Simulation summary

Q: What does r²SCAN+U give for NaUICl4 (C2/m)?
A: The energy of formation is -1.88 eV per atom.

Q: What does r2SCAN meta-GGA give for LaCu (Pnma)?
A: The energy of formation is -0.16 eV per atom.